Simulation summary

With HSE06, we obtain for an H at an O vacancy site in amorphous Sn Zn oxide with Sn and Zn in the atomic ratio 2:1 (avg. over sites) (remark: a learned potential made the glass; not checked against measurements; leaves out levels buried in the valence band, so may be too shallow; some of its traps are shallow in r2SCAN, and may ionise in a larger cell) a filled Kohn-Sham defect level relative to the conduction band minimum (charge -1) of -0.79 eV.
Calculations on an H at an O vacancy site in amorphous In Hf oxide with In and Hf in the atomic ratio 5:1 (avg. over sites) with HSE06 (relaxed in HSE06) (remark: a learned potential made the glass; not checked against measurements; leaves out levels buried in the valence band, so may be too shallow; some of its traps are shallow in r2SCAN, and may ionise in a larger cell) yield a filled Kohn-Sham defect level relative to the conduction band minimum (charge -1) of -0.85 eV.
Calculations on H interstitial in amorphous In-Si-O (In:Si = 14:1) (avg. over sites) with HSE06 (remark: a learned potential made the glass; not checked against measurements; leaves out levels buried in the valence band, so may be too shallow; some of its traps are shallow in r2SCAN, and may ionise in a larger cell) yield a filled Kohn-Sham defect level relative to the conduction band minimum (charge -1, as a hydroxyl beside two trapped electrons) of -0.56 eV.
Calculations on an H atom trapped in an O vacancy in amorphous In-Ga-Sn-Zn oxide (In:Ga:Sn:Zn = 2:1:1:2) (avg. over sites) with DD-PBE0 (remark: a learned potential made the glass; not checked against measurements; leaves out levels buried in the valence band, so may be too shallow; some of its traps are shallow in r2SCAN, and may ionise in a larger cell) yield a filled Kohn-Sham defect level relative to the conduction band minimum (charge -1) of -1.48 eV.
Calculations on H interstitial in amorphous In-Ge-O (In:Ge = 5:1) (avg. over sites) with HSE06 (remark: a learned potential made the glass; not checked against measurements; leaves out levels buried in the valence band, so may be too shallow; some of its traps are shallow in r2SCAN, and may ionise in a larger cell) yield a filled Kohn-Sham defect level relative to the conduction band minimum (charge -1, as a hydroxyl beside two trapped electrons) of -0.97 eV.
Calculations on interstitial H in amorphous In-Nb oxide (In:Nb = 5:1) (mean over sites) with HSE06 (remark: a learned potential made the glass; not checked against measurements; leaves out levels buried in the valence band, so may be too shallow; some of its traps are shallow in r2SCAN, and may ionise in a larger cell) yield a filled Kohn-Sham defect level relative to the conduction band minimum (charge -1, as a hydroxyl beside two trapped electrons) of -1.29 eV.
With DD-PBE0, we obtain for an O vacancy in amorphous In-W-Zn oxide (In:W:Zn = 3:1:2) (mean over sites) (remark: a learned potential made the glass; leaves out levels buried in the valence band, so may be too shallow; some of its traps are shallow in r2SCAN, and may ionise in a larger cell) a filled Kohn-Sham defect level relative to the conduction band minimum (charge 0) of -2.40 eV.
With HISS, we obtain for an H at an O vacancy site in amorphous In Mg oxide with In and Mg in the atomic ratio 5:1 (avg. over sites) (remark: a learned potential made the glass; not checked against measurements; only 6 of 12 sites gave a value; leaves out levels buried in the valence band, so may be too shallow; some of its traps are shallow in r2SCAN, and may ionise in a larger cell) a filled Kohn-Sham defect level relative to the conduction band minimum (charge -1) of -1.06 eV.
With HISS, we obtain for H interstitial in amorphous In-Si-O (In:Si = 5:1) (avg. over sites) (remark: a learned potential made the glass; not checked against measurements; leaves out levels buried in the valence band, so may be too shallow; some of its traps are shallow in r2SCAN, and may ionise in a larger cell) a filled Kohn-Sham defect level relative to the conduction band minimum (charge -1, as a hydroxyl beside two trapped electrons) of -1.12 eV.
Calculations on interstitial H in amorphous In2O3 (in cells of 150 atoms) (avg. over sites) with DD-PBE0 (remark: a learned potential made the glass; not checked against measurements; leaves out levels buried in the valence band, so may be too shallow; some of its traps are shallow in r2SCAN, and may ionise in a larger cell) yield a filled Kohn-Sham defect level relative to the conduction band minimum (charge -1, as a hydroxyl beside two trapped electrons) of -0.95 eV.